First-principles data

## CaCu2In [R-3m, #166]
DFT-PBEsol results
remark: without LO-TO splitting
highest phonon wavenumber at q = 0 (without LO–TO splitting): 211 cm-1

## Sr2MgS3 [P-3m1, #164]
PET-OMAD-S (machine-learned potential) results
remark: without LO-TO splitting
highest phonon wavenumber at q = 0 (without LO–TO splitting): 313 cm-1

## C4O2Te4 [P21/c]
rVV10 results
remark: without LO-TO splitting
highest phonon wavenumber at q = 0 (without LO–TO splitting): 1610 cm-1

## BaCu2O2 [I41/amd]
DFT-PBEsol results
remark: without LO-TO splitting
highest phonon wavenumber at q = 0 (without LO–TO splitting): 609 cm-1

## C10H16N4O4 [P2_1/c, #14], at 2 GPa
PET-OMat-S+D3(BJ) (machine-learned potential) results
remark: without LO-TO splitting
highest phonon wavenumber at q = 0 (without LO–TO splitting): 3151 cm-1

## BaAg2Ga3 [P6/mmm]
DFT-PBEsol results
remark: without LO-TO splitting
highest phonon wavenumber at q = 0 (without LO–TO splitting): 185 cm-1

## PdCr2Te4 [C2/m, #12]
PET-OMat-S (machine-learned potential) results
remark: not the ground state; without LO-TO splitting
highest phonon wavenumber at q = 0 (without LO–TO splitting): 208 cm-1

## TiPt4Al3 [P4/mmm, #123]
PET-OMat-S (machine-learned potential) results
remark: without LO-TO splitting
highest phonon wavenumber at q = 0 (without LO–TO splitting): 330 cm-1

## Sn2Cd3S2Se3 [R3m, #160]
PET-OMat-S (machine-learned potential) results
remark: without LO-TO splitting
highest phonon wavenumber at q = 0 (without LO–TO splitting): 208 cm-1

## RbCuGeF6 [P312, #149]
DFT-PBEsol results
remark: without LO-TO splitting
highest phonon wavenumber at q = 0 (without LO–TO splitting): 556 cm-1

## C24H10F24N10Co2 [P-1, #2]
r2SCAN+rVV10 results
remark: without LO-TO splitting
highest phonon wavenumber at q = 0 (without LO–TO splitting): 3290 cm-1

## Mg2Ta2O7 [Fd-3m]
MACE-MPA-0 (machine-learned potential) results
remark: without LO-TO splitting
highest phonon wavenumber at q = 0 (without LO–TO splitting): 936 cm-1